When Ti2NbVO8 (No. 10) is calculated with PBEsol, the DOS within ~0.4 eV of EF is 0.359 states/eV per atom, the spin polarisation near the Fermi level is 67.85 % and the largest local spin magnetic moment μ_spin is 1.499 Bohr magnetons.
When Nd4Co3Ge8 (No. 25) is calculated with PBE, the average volume per atom is 20 Å³ per atom.
When TiPdGe (P-62m) (+0.8% uniaxial strain along [0001]) is calculated with HSE12s, the DOS within ~0.2 eV of EF is 0.228 states/eV per atom, the strain-induced change in total energy is 0.421 meV per atom and the uniaxial stress (+ tensile, − compressive) is 0.988 GPa.
When Co2Pt2Cu3 (C2/m) is calculated with optPBE-vdW, the magnetic moment is 0.5 μB per atom.
We ran r2SCAN+SOC on Sc5IrGa2 (No. 139) (constrained to the Ti5IrGa2 lattice) and found that its DOS within ~0.2 eV of EF is 0.759 states/eV per atom.
We ran SevenNet-0 (machine-learned potential) on TiTa2W6 (No. 162) and found that its E_form is -0.2 eV atom⁻¹.
When Co2BO3F (No. 167) is calculated with B3LYP (remark: not the ground state), the VRH shear modulus G is 17.45 GPa, the VRH-averaged elastic modulus E is 48.95 GPa, the c11 is 164.4 GPa, the c12 is 82.50 GPa, the c13 is 61.15 GPa and the c33 is 81.77 GPa.
When IrPt2Ge4 (No. 12) is calculated with SOGGA (remark: doubtful: it includes the strain energy of another functional's geometry), the E_form is -0.4 eV atom⁻¹.
When PbMgS2 (No. 156) is calculated with r2SCAN, the average volume per atom is 28 Å³ per atom.
When H3CdSI3 (No. 1) is calculated with r2SCAN+D3(BJ), the conduction-band effective mass is 0.29 m0.
We ran rev-vdW-DF2 on NbSnSSe3 (No. 8) and found that its DOS within ~0.2 eV of EF is 0.402 states/eV per atom.
When ScSiNO2 (Imma) (on the lattice of LuSiNO2) is calculated with PBE0, the theoretical Eg is 3.5 eV.